DFT results

OH/NH-terminated β-Si$_{3}$N$_{4}$(0001) (6.0 OH nm⁻², 6.0 NH nm⁻²), band of the Si-O stretch of OH bonded to Si (4 modes per cell) at the reacting site before the step O-H* + Hf(NMe2)4 → O-Hf(NMe2)3* + HNMe2, slab model with a cell area of 1.5 nm²
functional: PBEsol
remark: not checked against measurements
infrared intensity (per cell, field normal to the surface): 140 km/mol

a-In$_{2}$O$_{3}$, O atom (bonded to 3 In; to 4 In without the defect; 2.66 Å from the defect) at an O vacancy (charge +2; the missing O was bonded to 3 In; nearest metals In at 2.3 Å, In at 2.3 Å, In at 2.6 Å, In at 3.0 Å and In at 3.5 Å)
functional: HSE06 on r2SCAN geometries
remark: such values missed their lab check; a learned potential made the glass; includes a lasting rearrangement of the glass
quadrupole coupling C_Q of ¹⁷O: 5.53 MHz

amorphous In-Ga-Zn-O (In:Ga:Zn = 2:1:3), O atom (bonded to 2 In and 2 Zn; to 2 In and 1 Zn without the defect; 3.34 Å from the defect) at an O vacancy holding two H (charge +2; as one H on metal and a hydroxyl; the missing O was bonded to 4 In; nearest metals In at 2.2 Å, In at 2.2 Å, In at 2.5 Å, Zn at 3.0 Å and In at 3.1 Å)
functional: r2SCAN
remark: not checked against measurements; a learned potential made the glass; includes a lasting rearrangement of the glass; without the cell's charged background, about 0.2 eV higher per unit of positive charge; with the core hole its sign may differ
initial-state O 1s binding-energy shift (relative to its element's mean in the defect-free film): 0.33 eV
initial-state O 1s binding-energy shift (relative to the same atom without the defect): 0.55 eV

monoclinic ZrO$_{2}$, complex of a calcium-on-zirconium substitution and a germanium-on-zirconium substitution, charge -2, atom: O with 1 Ge at 1.82 Å, 1 Zr at 2.10 Å and 1 Ca at 2.34 Å, 1.8 Å from the defect
functional: r2SCAN
Bader charge of O (ground state): -1.32 e
change in the Bader charge of O (from the perfect crystal): -0.02 e

lithium and gallium co-doped ZnO, rocksalt phase, at 25% and 25% of the cation sites, respectively, fully relaxed, single Zn$_{24}$Li$_{12}$Ga$_{12}$O$_{48}$ SQS
functional: r2SCAN+rVV10
remark: not checked against measurements
lattice constant a: 4.193 Å

isolated Pb atom on Ru(0001) precovered with 1 ML of fcc-site H
functional: rev-vdW-DF2
remark: the same calculation in r2SCAN+rVV10 missed its lab check on metal adatoms
adsorption energy from the free atom (negative if bound): -3.150 eV

In_P point defect near the Al$_{2}$O$_{3}$/In-terminated InP(001) heterointerface, 4.7 Å into the InP from interface 2, the lower cation-terminated (001) face of InP against Al2O3, at a site bonded to 4 In
functional: HSE06
remark: one site in one model; includes a wider rearrangement of the stack; not converged with the cell's size; this method missed its lab check
transition level above valence band of amorphous Al2O3 (+3/+2): 1.67 eV
transition level below conduction band of amorphous Al2O3 (+3/+2): 3.77 eV

alpha-quartz SiO2 in P3221, Mg on Si's site next to interstitial Li, in its lowest form at each charge
functional: HSEsol
remark: the spin is unsure; the supercell may bias an open shell's anisotropy; not checked against measurements
lowest principal value of the elastic dipole (positive if it expands the crystal) (charge +1, Fermi level at the valence band top): 0.3 eV
middle principal value of the elastic dipole (positive if it expands the crystal) (charge +1, Fermi level at the valence band top): 2.7 eV
highest principal value of the elastic dipole (positive if it expands the crystal) (charge +1, Fermi level at the valence band top): 8.3 eV

perovskite CaTiO$_{3}$ with 2 Ca replaced by Ba and 2 Ti by Zr in a supercell of 8 formula units, disorder modeled by one SQS, zero external stress, Cc space group, a ≤ b ≤ c in pseudocubic notation
functional: PBEsol on r2SCAN+rVV10 geometries
remark: not checked against measurements
mean Born effective charge of Ba along a: 2.73 e
mean Born effective charge of Ba along b: 2.73 e
mean Born effective charge of Ba along c: 2.77 e
mean Born effective charge of Ca along a: 2.50 e
mean Born effective charge of Ca along b: 2.50 e
mean Born effective charge of Ca along c: 2.56 e

clean α-Al$_{2}$O$_{3}$(0001) surface, one impact of a neutral 25 eV Ar atom, incident along the normal, on a line that passes 0.74 Å from O 0.1 Å below the top and 1.36 Å from Al at the top, slab at 0 K, at the moment of the greatest force on the projectile
functional: r2SCAN+rVV10 on r2SCAN geometries
remark: not checked against measurements; one trajectory, not a mean
potential energy (relative to the slab at rest and the projectile far away): 10.83 eV

tin-doped Hf$_{0.5}$Zr$_{0.5}$O$_{2}$ in the polar Pca2_1 phase, Sn on 6.25% of cation sites, ε$_{xx}$ = ε$_{yy}$ = -2% referred to the polar phase's (111) plane, this phase's own lowest-energy orientation, one SQS realization, Hf$_{15}$Zr$_{15}$Sn$_{2}$O$_{64}$
functional: r2SCAN+rVV10
remark: not checked against measurements
energy relative to the polar Pca21 film: -0.4 meV per formula unit

single-layer AlInS$_{2}$Se with the α-In$_{2}$Se$_{3}$ structure, layer sequence S–Al–Se–In–S from the bottom, the polar form is the one with its fourfold metal below, in a form with sixfold metals and the middle anion off-centre, on the polar form's lattice
functional: r2SCAN+rVV10
remark: not checked against measurements
energy relative to the polar form: 92.97 meV per 5-atom cell

wurtzite AlN in P63mc, Mg on Al's site next to Zr on Al's site, charge 0, atom: Zr with 5 N at 1.99 to 2.90 Å, part of the defect
functional: r2SCAN
Bader charge of Zr (ground state): 2.25 e

the reaction HI* → H* + I* on Ir(111) precovered with 1.9 (MeCp) per nm², 1.61 nm² cell
functional: RPBE//rev-vdW-DF2
remark: the saddle is mainly another motion than the bond's breaking; the reactant is unbound in this method, so this means little
activation barrier from the adsorbed reactant: 0.19 eV

diamond-cubic Ge, complex of substitutional aluminum and substitutional bismuth, at the experimental lattice parameters, charge state 0, C_3v symmetry
functional: RPBE
mean distance from Al to 3 Ge neighbours (for the defect's Al, 64-site cell, one k-point): 2.406 Å

an O vacancy near the interface of amorphous HfO2 on amorphous In2O3, 0.6 Å into the amorphous In2O3 from interface 1, at a site bonded to 1 Hf + 2 In
functional: TASK
remark: one site in one model; a lower state of another sort isn't counted; a lower structure may be missing; the same calculation in HSE06 missed its lab check
effective correlation energy U (charge +1): -0.78 eV